Pt (Fm-3m), free-standing 0.68 nm thick (111) film, 3 atomic layers, with 7.5 H atoms/nm² adsorbed in an ordered layer on the top face; r2SCAN on rescaled PBEsol geometries (remark: not checked against measurements); E_ads per H atom (vs. ½ H₂, negative = exothermic, ZPE excluded) -0.55 eV
cubic Pt-Al compound PtAl (P2₁3, cubic), freestanding 1.22 nm thick membrane with (100) surface orientation, made, 10-atomic-layer slab, both surfaces Al/Pt-terminated and cut 0.92 Å above the next Al/Pt layer, ordered H adlayer on the top surface at 4.2 atoms/nm²; RPBE on rescaled r2SCAN geometries (remark: not checked against measurements); E_ads per H atom (vs. ½ H₂, negative = exothermic, ZPE excluded) -0.07 eV